Calculated properties

YCu4As2 [P42/mnm] | rMS-RPBEl | density of states within about 0.4 eV of the Fermi level 0.266 states/eV per atom
W2Al5 [P4/mbm] | hybrid DFT (HSE06) | density of states within about 0.4 eV of the Fermi level 0.343 states/eV per atom